## monoclinic hafnia, F_O–Lu_Hf, charge -1, spin 1/2, on the O site with 3 Hf at a mean 2.08 Å, about C1 symmetry, nucleus: Lu with 6 O at 2.14 to 2.32 Å and 1 F at 2.23 Å, part of the defect, 4.22 Å from the atom with the most spin
r2SCAN on HSE06 geometries results
remark: the isotropic part lacks core polarization
isotropic ¹⁷⁵Lu hyperfine coupling a: -0.23 MHz
axial ¹⁷⁵Lu hyperfine coupling b (A∥ = a + 2b): 0.17 MHz